crystal  symmetry  system  functional  remark  result
monoclinic Sc<sub>4</sub>InBiO  P2<sub>1</sub>/m  point defect Ta<sub>Sc</sub> (site 1 of 3), 1 out of 16  DFT-HSE06  -  DOS within ~0.4 eV of E<sub>F</sub> 0.584 states/eV per atom
GaAl2Sb3  P2  neutral Ga vacancy, 24-atom cell  DFT-r2SCAN  -  computed widest band gap in the vicinity of the Fermi level 0.681 eV; computed energy separation between the highest filled and lowest empty states 0.000 eV
rhombohedral Mn<sub>2</sub>SSe<sub>2</sub>  R-3m  -  DFT (LDA)  -  elastic tensor component C<sub>13</sub> 38.29 GPa; elastic tensor component C<sub>33</sub> 56.70 GPa; elastic tensor component C<sub>44</sub> 31.20 GPa; highest spin magnetic moment among all atomic sites 2.987 μB; magnetocrystalline anisotropy energy (MAE, easy axis positive) 0.006 meV per atom; magnetocrystalline anisotropy energy density (positive for an easy axis) 0.056 MJ/m³
monoclinic Zr<sub>2</sub>Mo<sub>3</sub>Si<sub>4</sub>(010) slab  P2<sub>1</sub>/c  slab thickness = 13.4 Å  r2SCAN+SOC  doubtful: it includes the strain energy of another functional's geometry  surface energy 2.35 J/m2
monoclinic Ge<sub>2</sub>STe(010) slab  P2<sub>1</sub>/m  slab thickness = 10.0 Å  DFT-r2SCAN  -  electron affinity χ 4.05 eV
monoclinic LiAuS<sub>2</sub>(010) slab  C2/m  slab thickness = 12.4 Å  SCAN  -  electron affinity χ 4.28 eV
monoclinic Ta<sub>3</sub>Si<sub>5</sub>C<sub>8</sub>  Pm  point defect In<sub>Si</sub> (site 3 of 5), 1 out of 10  BEEF-vdW  -  DOS within ~0.4 eV of E<sub>F</sub> 0.342 states/eV per atom
rhombohedral Y<sub>3</sub>AlO<sub>6</sub>  R-3  -  DFT-r2SCAN  -  cell parameter a 9.248 angstrom; cell length c 10.57 angstrom
La2Ni4AlP3  P-4m2  Zn substituting for Al, 1 in 4  DFT-PBEsol  -  substitution energy E<sub>sub</sub> 0.51 eV
Mn2Co3NiAu2N  Fmm2  -  DFT-HSE06  -  magnetic moment 1.54 μB/atom
Z phase (NbCrN)  -  point defect Sn<sub>Cr</sub>, 1 out of 8  DFT-PBEsol  -  substitution energy E<sub>sub</sub> 2.44 eV
tetragonal CdHg<sub>2</sub>ZnS<sub>4</sub>(100) slab  I-42m  slab thickness = 8.6 Å  DFT-PBEsol  -  surface energy 0.71 J/m2
monoclinic WMoS<sub>3</sub>Se  Cm  -  r2SCAN+D3(BJ)  -  cell parameter a 12.69 angstrom; unit-cell parameter b 3.202 angstrom; cell length c 5.545 angstrom
monoclinic Sn<sub>3</sub>Ge<sub>3</sub>SeS<sub>3</sub>Te<sub>2</sub>  Cm  -  DFT-PBEsol  -  energy relative to the composition-weighted average of Sn<sub>3</sub>Ge<sub>3</sub>Se<sub>4</sub>Te<sub>2</sub> and Sn<sub>3</sub>Ge<sub>3</sub>S<sub>4</sub>Te<sub>2</sub> in their Cm forms 3.718 meV per atom
Y3Pt2Ni  -  (110) film, about 12 Å thick ({110} on the underlying cubic axes), with Ir for the outermost Pt  DFT-HSE06  -  computed bandgap 0.00 eV
rhombohedral Mg<sub>4</sub>Pt<sub>3</sub>  R-3m  point defect Au<sub>Pt</sub> (14-fold site), 1 out of 12  HSEsol  -  DOS within ~0.4 eV of E<sub>F</sub> 0.283 states/eV per atom
D019 Ti<sub>3</sub>In  -  point defect Cd<sub>In</sub>, 1 out of 6  DFT-r2SCAN  -  DOS within ~0.4 eV of E<sub>F</sub> 1.169 states/eV per atom
orthorhombic Rb<sub>4</sub>KF<sub>5</sub>  Immm  point defect K<sub>i</sub>[0], 30-atom supercell, elemental reference states  DFT-HSE06  doubtful: it includes the strain energy of another functional's geometry  formation enthalpy 3.63 eV
monoclinic K<sub>2</sub>Li<sub>4</sub>LuScSb<sub>4</sub>  C2/m  -  DFT-r2SCAN  doubtful: it includes the strain energy of another functional's geometry  energy relative to the composition-weighted average of KLi<sub>2</sub>LuSb<sub>2</sub> and KLi<sub>2</sub>ScSb<sub>2</sub> in their P-3m1 forms 2.616 meV per atom
PtGe2  Pnnm  Zn substituting for Pt, 1 in 8  DFT-PBEsol  -  DOS within ~0.4 eV of E<sub>F</sub> 0.317 states/eV per atom
TiAuAl  P-6m2  (11-20) surface, 8.7 Å film  DFT-HSE06  doubtful: it includes the strain energy of another functional's geometry  surface energy 1.81 J/m2
monoclinic K<sub>4</sub>ThO<sub>4</sub>  C2/m  -  DD-RSH-CAM  -  computed widest band gap in the vicinity of the Fermi level 4.405 eV; computed energy separation between the highest filled and lowest empty states 4.405 eV
orthorhombic MgNiO<sub>3</sub>(001) slab  Pnma  slab thickness = 4.9 Å  DFT-HSE06  -  computed bandgap 1.61 eV
monoclinic Rb<sub>2</sub>ThCl<sub>2</sub>I<sub>4</sub>  C2/m  -  DFT-HSE06  -  computed widest band gap in the vicinity of the Fermi level 4.149 eV; computed energy separation between the highest filled and lowest empty states 4.149 eV